First-principles data

Formula	Space group	Functional	Energy of formation [eV/atom]
SrNiCu2	R-3m	optB86b-vdW	-0.07